DFT results

rev-vdW-DF2 predicts that the band of the Si-O stretch of OH bonded to Si (mixed with the bend of OH bonded to Si; motion of the slab's own bonds; one mode per cell) at the reacting site after the step O-HfCl3* + H → O-HfCl2* + HCl (earlier: HfCl4 binds at O-H and loses Cl as HCl) on (101)-oriented alpha-cristobalite SiO2 with 4.9 Q3 Si-OH surface sites per nm² (cell covering 1.6 square nanometres) (remark: not checked against measurements; the product may have lower forms; less sure, as it couples to atoms that were held) has an infrared intensity (per cell, field normal to the surface) of 41 km/mol.